DFT results

PET-MAD-S 1.6+D3(BJ) (machine-learned potential) predicts that Ag1 As2 Ga3 Se2 (space group P4̄m2) has an elastic stiffness c44 of 30.21 GPa, a Poisson's ratio νH in the Hill approximation of 0.305, a vL (polycrystal) of 4.179 km s⁻¹, a polycrystalline transverse sound velocity of 2.212 km s⁻¹ and a θD^el of 256.9 K.
SevenNet-l3i5 (machine-learned potential) gives the Nb-Pt-Cu compound NbPtCu₂ (space group P4/mmm) (remark: doubtful: it relaxed to a cell whose proportions differ from the given one's by over 8%) an elastic stiffness c44 of 40.85 GPa, a Poisson's ratio νH in the Hill approximation of 0.386, a vL (polycrystal) of 4.021 km s⁻¹, a polycrystalline transverse sound velocity of 1.736 km s⁻¹ and a θD^el of 238.6 K.
MACE-MPA-0 (machine-learned potential) predicts that the W-Nb compound W₄Nb₃ (space group R3m) has an elastic stiffness c44 of 125.8 GPa, a Poisson's ratio νH in the Hill approximation of 0.350, a vL (polycrystal) of 5.444 km s⁻¹, a polycrystalline transverse sound velocity of 2.612 km s⁻¹ and a θD^el of 340.7 K.
PET-OMat-S (machine-learned potential) gives Cu2 Ge1 Mg1 Te4 (space group I4̄2m) an elastic stiffness c44 of 25.32 GPa, a Poisson's ratio νH in the Hill approximation of 0.322, a vL (polycrystal) of 3.668 km s⁻¹, a polycrystalline transverse sound velocity of 1.880 km s⁻¹ and a θD^el of 203.7 K.
DFT (PBEsol) gives ordered In₀.₆Ga₀.₄N (space group I4̄m2) an elastic stiffness c44 of 96.53 GPa, a Poisson's ratio νH in the Hill approximation of 0.306, an estimated Vickers hardness (empirical correlation) of 10.29 GPa, a vL (polycrystal) of 6.035 km s⁻¹, a polycrystalline transverse sound velocity of 3.188 km s⁻¹ and a θD^el of 443.2 K.
HSE06 hybrid DFT predicts that the Ba-Au compound BaAu (space group R3̄m) has an elastic stiffness c44 of 3.94 GPa, a Poisson's ratio νH in the Hill approximation of 0.337, a vL (polycrystal) of 2.068 km s⁻¹, a polycrystalline transverse sound velocity of 1.026 km s⁻¹ and a θD^el of 98.68 K.
PET-OMAD-S (machine-learned potential) gives ordered Ca₂Si₀.₅Ge₀.₅ (space group R3̄m) an elastic stiffness c44 of 24.44 GPa, a Poisson's ratio νH in the Hill approximation of 0.267, a vL (polycrystal) of 5.222 km s⁻¹, a polycrystalline transverse sound velocity of 2.942 km s⁻¹ and a θD^el of 314.3 K.
PET-OMat-S (machine-learned potential) predicts that the lutetium copper gallium sulfide LuCu₂GaS₄ (space group I4̄) has an elastic stiffness c44 of 21.96 GPa, a Poisson's ratio νH in the Hill approximation of 0.383, a vL (polycrystal) of 4.381 km s⁻¹, a polycrystalline transverse sound velocity of 1.905 km s⁻¹ and a θD^el of 232.9 K.
PET-OMAD-S (machine-learned potential) predicts that the cesium tin antimonide CsSnSb (space group P3m1) (remark: doubtful: it relaxed to a cell whose proportions differ from the given one's by over 8%) has an elastic stiffness c44 of 18.15 GPa, a Poisson's ratio νH in the Hill approximation of 0.281, a vL (polycrystal) of 2.593 km s⁻¹, a polycrystalline transverse sound velocity of 1.433 km s⁻¹ and a θD^el of 139.3 K.
SevenNet-0 (machine-learned potential) gives the hafnium vanadium gallium nitride HfV₃Ga₂N₂ (space group P3m1) an elastic stiffness c44 of 56.68 GPa, a Poisson's ratio νH in the Hill approximation of 0.368, a vL (polycrystal) of 5.114 km s⁻¹, a polycrystalline transverse sound velocity of 2.334 km s⁻¹ and a θD^el of 334.1 K.
PET-OMat-S (machine-learned potential) gives the titanium gallium nitride TiGaN₂ (space group R3m) an elastic stiffness c44 of 58.77 GPa, a Poisson's ratio νH in the Hill approximation of 0.310, a vL (polycrystal) of 7.499 km s⁻¹, a polycrystalline transverse sound velocity of 3.938 km s⁻¹ and a θD^el of 571.5 K.
MACE-MPA-0 (machine-learned potential) gives SrTiPd2Al (space group I-4m2) an elastic stiffness c44 of 28.79 GPa and a Poisson's ratio νH in the Hill approximation of 0.332.
MACE-MPA-0 (machine-learned potential) predicts that the lanthanum platinum germanide LaPtGe₃ (space group I4mm) has an elastic stiffness c44 of 40.90 GPa, a Poisson's ratio νH in the Hill approximation of 0.332, a vL (polycrystal) of 4.026 km s⁻¹, a polycrystalline transverse sound velocity of 2.017 km s⁻¹ and a θD^el of 245.6 K.
HSE06 hybrid DFT predicts that the lithium scandium arsenide Li₃ScAs₂ (space group P3̄m1) has an elastic stiffness c44 of 52.02 GPa, a Poisson's ratio νH in the Hill approximation of 0.178, a vL (polycrystal) of 5.882 km s⁻¹, a polycrystalline transverse sound velocity of 3.681 km s⁻¹ and a θD^el of 480.5 K.
PET-OMat-S+D3(BJ) (machine-learned potential) gives Bi1 Ge1 Se3 (space group R3̄) an elastic stiffness c44 of 11.44 GPa and a Poisson's ratio νH in the Hill approximation of 0.290.
GFN1-xTB (tight binding) predicts that ordered InP₀.₄As₀.₆ (space group I4̄m2) has an elastic stiffness c44 of 22.62 GPa, a Poisson's ratio νH in the Hill approximation of 0.361, an estimated Vickers hardness (empirical correlation) of 2.702 GPa, a vL (polycrystal) of 3.976 km s⁻¹, a polycrystalline transverse sound velocity of 1.854 km s⁻¹ and a θD^el of 206.0 K.
PET-MAD-S 1.6+D3(BJ) (machine-learned potential) gives the barium vanadium oxide Ba₅V₄O₁₅ (space group P3̄m1) an elastic stiffness c44 of 36.46 GPa, a Poisson's ratio νH in the Hill approximation of 0.351, a vL (polycrystal) of 5.270 km s⁻¹, a polycrystalline transverse sound velocity of 2.526 km s⁻¹ and a θD^el of 360.0 K.
PET-OMat-S (machine-learned potential) predicts that the vanadium gallium carbide V₂GaC (space group R3m) has an elastic stiffness c44 of 131.8 GPa, a Poisson's ratio νH in the Hill approximation of 0.208, a vL (polycrystal) of 7.088 km s⁻¹, a polycrystalline transverse sound velocity of 4.305 km s⁻¹ and a θD^el of 618.5 K.
HSE06 hybrid DFT gives the strontium calcium germanide SrCaGe (space group F4̄3m) an elastic stiffness c44 of 15.79 GPa, a Poisson's ratio νH in the Hill approximation of 0.238, a vL (polycrystal) of 4.390 km s⁻¹, a polycrystalline transverse sound velocity of 2.574 km s⁻¹ and a θD^el of 261.3 K.
DFT (PBEsol) gives Mg1 Pb1 S1 Se1 (space group P4/mmm) an elastic stiffness c44 of 23.60 GPa, a Poisson's ratio νH in the Hill approximation of 0.259, a vL (polycrystal) of 4.219 km s⁻¹, a polycrystalline transverse sound velocity of 2.406 km s⁻¹ and a θD^el of 277.3 K.
PET-OMat-S (machine-learned potential) predicts that the Re-Al-Sn compound ReAlSn (space group I4mm) has an elastic stiffness c44 of 134.5 GPa, a Poisson's ratio νH in the Hill approximation of 0.218, a vL (polycrystal) of 5.207 km s⁻¹, a polycrystalline transverse sound velocity of 3.127 km s⁻¹ and a θD^el of 402.4 K.
MACE-MPA-0 (machine-learned potential) predicts that the Zr-Ti-Mo-Cr compound ZrTi₃Mo₆Cr₂ (space group R3m) has an elastic stiffness c44 of 53.16 GPa, a Poisson's ratio νH in the Hill approximation of 0.339, a vL (polycrystal) of 5.869 km s⁻¹, a polycrystalline transverse sound velocity of 2.898 km s⁻¹ and a θD^el of 381.7 K.
rVV10 predicts that ordered Au₂Te₀.₅Se₀.₅ (space group P4mm) has an elastic stiffness c44 of 5.72 GPa, a maximum phonon frequency at Γ (simulation cell) of 194.5 1/cm and a Poisson's ratio νH in the Hill approximation of 0.331.
DFT (PBEsol) predicts that C1 Mn2 Sb1 (space group P6₃/mmc) has an elastic stiffness c44 of -5.05 GPa and a maximum atom-resolved spin moment of 1.959 Bohr magnetons.
MACE-MPA-0 (machine-learned potential) predicts that LaNi2Al3 (space group P6/mmm) has an elastic stiffness c44 of 66.58 GPa, a Poisson's ratio νH in the Hill approximation of 0.263, a vL (polycrystal) of 5.575 km s⁻¹, a polycrystalline transverse sound velocity of 3.160 km s⁻¹ and a θD^el of 406.4 K.
r2SCAN meta-GGA gives CaRh3SnGe (space group P-6m2) an elastic stiffness c44 of 73.90 GPa, a Poisson's ratio νH in the Hill approximation of 0.296, a vL (polycrystal) of 5.218 km s⁻¹, a polycrystalline transverse sound velocity of 2.811 km s⁻¹ and a θD^el of 353.5 K.
MACE-MPA-0 (machine-learned potential) predicts that Ag2 Se1 Te1 Tl2 (space group P6̄m2) has an elastic stiffness c44 of 9.27 GPa, a Poisson's ratio νH in the Hill approximation of 0.347, a vL (polycrystal) of 2.365 km s⁻¹, a polycrystalline transverse sound velocity of 1.143 km s⁻¹ and a θD^el of 123.4 K.
MACE-MPA-0 (machine-learned potential) predicts that Sc3CoAl3Ga2 (space group P-62m) has an elastic stiffness c44 of 83.29 GPa, a Poisson's ratio νH in the Hill approximation of 0.231, a vL (polycrystal) of 6.328 km s⁻¹, a polycrystalline transverse sound velocity of 3.742 km s⁻¹ and a θD^el of 478.9 K.
MACE-MPA-0 (machine-learned potential) predicts that ordered InAs₀.₄Sb₀.₆ (space group R3̄m) has an elastic stiffness c44 of 30.90 GPa, a Poisson's ratio νH in the Hill approximation of 0.332, a vL (polycrystal) of 3.320 km s⁻¹, a polycrystalline transverse sound velocity of 1.667 km s⁻¹ and a θD^el of 186.6 K.
PET-MAD-S 1.6 (machine-learned potential) predicts that the lanthanum silver fluoride LaAgF₄ (space group P4/mmm) has an elastic stiffness c44 of 15.20 GPa, a Poisson's ratio νH in the Hill approximation of 0.349, a vL (polycrystal) of 4.291 km s⁻¹, a polycrystalline transverse sound velocity of 2.068 km s⁻¹ and a θD^el of 275.7 K.
DFT (PBEsol) predicts that the Mg-Zr-Ir-Tl compound MgZrIrTl (space group F4̄3m) has an elastic stiffness c44 of 79.58 GPa and a Poisson's ratio νH in the Hill approximation of 0.383.
MACE-MPA-0 (machine-learned potential) predicts that the Pd-Cu-Ga compound PdCu₂Ga (space group P4/mmm) has an elastic stiffness c44 of 71.42 GPa, a Poisson's ratio νH in the Hill approximation of 0.342, a vL (polycrystal) of 4.681 km s⁻¹, a polycrystalline transverse sound velocity of 2.292 km s⁻¹ and a θD^el of 322.0 K.